formula & symmetry & case & experiment & method & remark & result \\
\hline
Pb5S3Se2 & Immm & - & - & r2SCAN & - & computed E$_g$^dir 0.674 eV \\
NbO$_2$ (niobium(IV) oxide) & Fddd & - & NbO2 (tetragonal, I41/a): density 5.9 g/cm³ (theoretical density) & LDA & - & lattice constant a 5.629 Å; lattice constant b 5.630 Å; unit cell dimension c 8.636 Å; density 6.063 g/cm³; mean nearest-neighbour distance 1.991 Å; average distance between Nb and its 6 nearest neighbours 2.035 Å \\
Janus SnSSe & - & nanosheet, 2 layers & - & LDA & - & cleavage energy 0.2 J/m2 \\
intermetallic LuOs$_2$ & P6$_3$/mmc & - & - & r2SCAN & - & formation enthalpy -0.4 eV/atom \\
MnFe2Pd4Ni5 & Pmm2 & - & - & rev-vdW-DF2 & - & electronic DOS in a window of about ±0.4 eV centered on the Fermi energy 0.882 states/eV per atom; spin polarization near the Fermi level -42.32 %; maximum site-projected spin moment 3.461 Bohr magnetons \\
MgHfB$_4$ (magnesium hafnium boride) & Pmmm & - & - & PET-OMAD-S (machine-learned potential) & - & Hill shear modulus 174.4 GPa; Hill-averaged Young's modulus 403.2 GPa; isotropic Poisson ratio (VRH) 0.156 \\
fcc magnesium metal & - & - & - & r2SCAN+D4 & - & electronic DOS in a window of about ±0.2 eV centered on the Fermi energy 0.443 states/eV per atom; mean Fermi speed 11.16 10⁵ m/s \\
HfSe2 & P63/mmc & sheet, 3 layers & - & PBE+D3(BJ) & - & cleavage energy 0.4 J/m2 \\
lacunar spinel V$_4$GaS$_8$ (001) surface & F$\bar{4}$3m & 4.8 Å film & - & r2SCAN & doubtful & CBM depth below vacuum 5.1 eV \\
β-trisilicon tetranitride & P6$_3$/m & substitutional S on the N site (site 1 of 2), 1 in 24 & - & BLYP+D3(BJ) & doubtful: it includes the strain energy of another functional's geometry & substitution energy 5.9 eV \\
GeSiO4 & Pmn21 & (100) surface, 4.2 Å film & - & LDA & doubtful: it includes the strain energy of another functional's geometry & E$_{surf}$ 2.7 J/m2 \\
TlBiS$_2$ (thallium bismuth disulfide) & R$\bar{3}$m & substitutional P on the S site, under +1.5% of biaxial strain in the (0001) plane, 7.14% P & - & PBE & - & lattice constant a 4.219 Å; unit cell dimension c 21.69 Å; average of the 6 shortest interatomic distances from the doping site 2.975 Å; relative change in volume per atom -1.428 % \\